Simulation summary

compound  space group  system  theory  remark  result
SW₂  P4/nmm  -  M06-SX  -  calculated band gap 0.00 eV
BaLiN  Pnma  -  DFT-r2SCAN  doubtful: two programs disagree under PBEsol  b lattice parameter 3.797 Å; lattice parameter c 5.778 Å; Ba-site bond length averaged over the 4 nearest neighbours 2.785 Å
KAuF6  R-3m  -  DFT-HSE06  -  calculated band gap 4.60 eV
Sr2SiF8  C2/m  +2% uniaxial strain along [001]  TM  -  E(ε) − E(0) 1.525 meV per atom; uniaxial normal stress (compression negative) 2.240 GPa
InMoZr₂  P4/mmm  -  PET-OMat-S (machine-learned potential)  without LO-TO splitting  highest-frequency Γ mode without LO–TO splitting 213 1/cm
Cs₃Rb₅Te₄  Pm  -  DFT-HSE06  -  calculated band gap 2.47 eV
CdMg₂O₄Zn  R-3m  -  DFT (LDA)  -  electron band mass 0.27 m_0
CsBaSrO6I  R3  -  DFT-PBEsol  doubtful  directional harmonic mean hole mass ⟨1/mh*⟩⁻¹ 3.183 m_0
AsB₃In₂P₄  R3m  -  DFT (LDA)  -  D(E) averaged from about 0.2 eV below to about 0.2 eV above EF 0.231 states/eV per atom
CaZn2P2  P-3m1  -  DFT (LDA)  -  electron band mass 0.32 m_0
Au₂Ba₃Cl₂O₄Sr  Cm  -  DFT-r2SCAN  -  static k value 8.5
Ge₅S₅SnTe  P3m1  -  DFT-r2SCAN  doubtful: it relaxed to a cell whose proportions differ from the given one's by over 8%  incompressibility 17 GPa